| compound | system | theory | remark | result |
|---|---|---|---|---|
| O vacancy with added H and OH near the interface of SiO2 on Si(001) (model 3) | depth in a-SiO2 = 0.4 Å, relative to interface 1 | TASK | one site in one model; one charge is only metastable; a lower structure may be missing; its depth differs with its charge; the same calculation in HSE06 missed its lab check | defect level (+2/0) above EV of silicon -0.98 eV |
| amorphous In-Ga-O with In:Ga = 3:1 | In atom (bonded to 6 O; 3.21 Å from the defect) at an O vacancy (charge +2; the missing O was bonded to 2 In and 1 Ga; nearest metals Ga at 2.1 Å, In at 2.5 Å, In at 2.7 Å, In at 3.1 Å and In at 3.2 Å) | HSE06 on r²SCAN geometries | such values missed their lab check, which had only other elements; a learned potential made the glass | ¹¹⁵In quadrupolar coupling constant C_Q -208 MHz |